DFT results

r²SCAN+rVV10 run on ErAgP2Se6 (space group P-31c, trigonal) (remark: 4f levels left out) finished: pressure coefficient of the band gap dE_g/dP = -71.9 meV/GPa, theoretical band gap volume deformation potential = 1.70 eV, theoretical dE_g^dir/d ln V = 1.14 eV, bulk modulus −V(∂P/∂V) = 23.7 GPa